| Formula | Symmetry | Theory | States at the Fermi level [per eV per atom] |
|---|---|---|---|
| rhombohedral Zr$_2$AgZn$_{16}$ | R3m | r²SCAN | 0.22 |
| V6RhGe | Pm-3 | r²SCAN | 1.10 |
| tetragonal LaPd$_4$In$_8$ | I4/mmm | r²SCAN | 0.32 |
| Y5CuAl4 | P4/mmm | r²SCAN | 0.62 |
| orthorhombic V$_{14}$WFe | Cmmm | r²SCAN | 1.25 |
| orthorhombic Mn$_5$Co$_6$Ru | Cmmm | r²SCAN | 0.69 |
| orthorhombic Ta$_3$FeN | Cmcm | r²SCAN | 0.57 |
| orthorhombic Y$_2$AgAl | Pmma | r²SCAN | 0.54 |
| orthorhombic YbPdSn | Pnma | r²SCAN | 0.91 |
| Ba2Cu3 | R-3m | r²SCAN | 0.52 |
| triclinic V$_2$Se$_3$ | P-1 | r²SCAN | 0.25 |
| monoclinic Hf$_4$SiTe$_5$ | C2/m | r²SCAN+rVV10 | 0.40 |
| tetragonal Li$_2$RuO$_4$ | P4$_1$22 | r²SCAN | 0.18 |
| tetragonal Y$_3$Sc$_2$Mg | P4/mmm | r²SCAN | 0.75 |
| V6Cr5Co | Immm | r²SCAN | 0.61 |
| hexagonal YbMg$_2$ | P6$_3$/mmc | r²SCAN | 0.93 |
| tetragonal La$_2$MgRuC | P4/mmm | r²SCAN | 0.52 |
| rhombohedral Ca$_4$MgNb$_3$N$_8$ | R-3m | r²SCAN | 0.15 |
| monoclinic Ag$_2$Zn$_3$ | C2/m | r²SCAN | 0.21 |
| hexagonal AcAgHg | P-6m2 | r²SCAN | 0.56 |
| monoclinic Ti$_3$Co$_2$Pd$_2$As$_4$ | Pm | r²SCAN | 0.57 |
| tetragonal Hf$_2$MnPt | P4/mmm | r²SCAN | 0.45 |
| monoclinic Ba$_3$Cu$_2$Sb$_4$ | C2/m | r²SCAN+rVV10 | 0.43 |
| ZrCoNiAl | F-43m | r²SCAN | 0.18 |